DFT results

Task: estimate the PBEsol result for PbSi7C8 (R3m) (-0.5% biaxial strain in the (0001) plane).
Answer: E_strain 0.973 meV/atom and avg. in-plane stress (+ = tension) -2.570 GPa

Task: estimate the MACE-MPA-0 (machine-learned potential) result for orthorhombic C4MoW3 (Amm2, orthorhombic) (+0.75% [100] uniaxial strain).
Answer: E_strain 1.067 meV/atom and uniaxial stress σ (positive in tension) 4.432 GPa